We ran HSE06 on a B_Si-O_i pair in 4H-silicon carbide (P63mc, #186) (ground-state structure at each charge state q) (remark: not checked against measurements) and found that its relaxation volume in charge state -1 with the Fermi level at the valence band maximum is 3.1 Å^3, its V_rel (q = -1, EF = CBM) is 2.7 Å^3, its biaxial strain coefficient of the formation energy ((001) plane, tensile strain positive) in charge state -1, Fermi energy at the valence-band maximum is -129 meV/%, its dE_f/dε for uniaxial stress ∥ [100] (ε > 0 in tension, q = -1, EF = E_VBM, min. over orientations) is -115 meV/% and its maximum strain derivative of the defect formation energy over orientations, uniaxial tension along [100], charge state -1, Fermi level at the VBM is 78 meV/%.